DFT results

Calculations on Ti$_{2}$NbRu$_{6}$Al$_{3}$ [P$\bar{3}$m1] with PBEsol yield a density of states within about 0.4 eV of the Fermi level of 0.709 states/eV per atom.
With WC, we obtain for the Sc$_{2}$IrPt(110) surface [P4/mmm] (9.1 Å slab) (remark: doubtful) a density of states within about 0.2 eV of the Fermi level of 0.613 states/eV per atom.
With PBEsol, we obtain for the Au$_{8}$Sn(001) surface [I4/mmm] (4.1 Å slab) a surface energy of 1.07 J/m².
Calculations on an indium dopant on a zinc site in MgZnS$_{2}$ [P$\bar{4}$m2] (1/8 substitution) with r²SCAN yield a net spin moment of the cell of 0.995 μB and a largest spin moment on one atom of 0.255 μB.
With MS0, we obtain for a platinum dopant on a calcium site in K2NiF4-type Ca$_{2}$SiO$_{4}$ [I4/mmm] (1/10 substitution) a calculated widest gap near the Fermi level of 1.368 eV and a calculated gap between filled and empty levels of 0.982 eV.
Calculations on a (010) film of OsTe2 (about 13 Å thick, with Se for the outermost Te) with HSE12+SOC yield a calculated band gap of 0.87 eV.
With PBEsol, we obtain for the MgAu$_{2}$Ga(10$\bar{1}$0) surface [P6$_{3}$/mmc] (11.4 Å slab) a work function of 4.27 eV.
Calculations on Hf2Ti2SSe7 [P3m1] with rVV10 yield a formation energy of -1.22 eV per atom.
With r²SCAN, we obtain for Pd$_{2}$InAl [P4/mmm] (remark: doubtful) a mean Fermi velocity of 8.591 10⁵ m/s.
Calculations on Sn substituting for Sb (site 1 of 4) in Al8PAs3Sb4 [R3m] (25% Sn) with vdW-DF2 (remark: doubtful) yield a net spin moment of the cell of 0.355 μB and a largest spin moment on one atom of 0.179 μB.
With r2SCAN+rVV10, we obtain for Mo substituting for Pt in PtS [P42/mmc] (1 in 16) (remark: doubtful: the cell's symmetry or starting geometry may have kept it from a lower structure) a net spin moment of the cell of 0.000 μB and a largest spin moment on one atom of 0.000 μB.
With HSE06, we obtain for a scandium dopant on a lanthanum site in orthorhombic LaGaO$_{3}$ [Pnma] (1/8 substitution) a calculated widest gap near the Fermi level of 5.410 eV and a calculated gap between filled and empty levels of 5.410 eV. Experiment gives undoped LaGaO3 (orthorhombic perovskite, Pnma) a band gap of 4.4 eV.
With PBEsol+DMFT, we obtain for a neutral Ni-on-Pd antisite in IrPdNi2Si2 [P4mm] (24-atom cell) a largest lasting moment of a d shell in the paramagnet of 0.051 μB and a largest instantaneous moment of a d shell of 0.969 μB.
Calculations on a neutral arsenic vacancy (site 1 of 3) in Ga$_{5}$AlP$_{3}$As$_{3}$ [P3m1] (36 atoms per supercell, pure elements as reference) with MACE-MPA-0 (machine-learned potential) yield a formation energy of 2.55 eV.
With r²SCAN, we obtain for Y$_{6}$AuAg$_{5}$ [P2/m] a density of states within about 0.4 eV of the Fermi level of 0.653 states/eV per atom.
Calculations on Al$_{5}$PSb$_{4}$ [Imm2] with PET-MAD-S 1.6 (machine-learned potential) yield a shear modulus (Hill average) of 30.86 GPa, a Young's modulus (Hill average) of 77.99 GPa, a highest zone-centre vibration of the computed cell of 400.8 cm⁻¹, a Poisson's ratio (Hill average) of 0.264, a Vickers hardness (empirical estimate) of 4.660 GPa and a longitudinal speed of sound in a polycrystal of 4.935 km/s.